DFT results

cubic Co17Ni12 (I-43m, No. 217); DFT-r2SCAN; enthalpy of formation 0.08 eV per atom
monoclinic Ca8Ga2Ge (C2/m, No. 12); DFT-r2SCAN; enthalpy of formation -0.39 eV per atom
tetragonal Hf3Cu2 (I4/mmm, No. 139); DFT-r2SCAN; enthalpy of formation -0.09 eV per atom
monoclinic In2HfI2Cl4 (C2/m, No. 12); r2SCAN+rVV10; enthalpy of formation -1.39 eV per atom
rhombohedral Mg3PN (R-3c, No. 167); DFT-r2SCAN; enthalpy of formation -0.89 eV per atom
hexagonal Zr5Bi (P-62m, No. 189); DFT-r2SCAN; enthalpy of formation -0.10 eV per atom
orthorhombic NaMg2IO6 (Pnnm, No. 58); DFT-r2SCAN; enthalpy of formation -1.74 eV per atom
monoclinic LiY2MoO6 (P21/c, No. 14); r2SCAN+U; enthalpy of formation -3.05 eV per atom
trigonal RbTa3O6(SeO3)2 (P-3m1, No. 164); DFT-r2SCAN; enthalpy of formation -2.31 eV per atom
triclinic C14H14O4 (P-1, No. 2); r2SCAN+rVV10; enthalpy of formation -0.29 eV per atom
Ti3MoSn2 (Cmmm); DFT-r2SCAN; enthalpy of formation -0.31 eV per atom
orthorhombic Rb2PtSeS (Imm2, No. 44); r2SCAN+rVV10; enthalpy of formation -1.07 eV per atom
cubic LaY3Co (Pm-3m, No. 221); DFT-r2SCAN; enthalpy of formation 0.03 eV per atom
Y2CoNiSn4 (Pm); DFT-r2SCAN; enthalpy of formation -0.47 eV per atom
monoclinic CrTi2Te4 (C2/m, No. 12); DFT-r2SCAN; enthalpy of formation -0.74 eV per atom
Cu3Ge (Imm2); DFT-r2SCAN; enthalpy of formation 0.08 eV per atom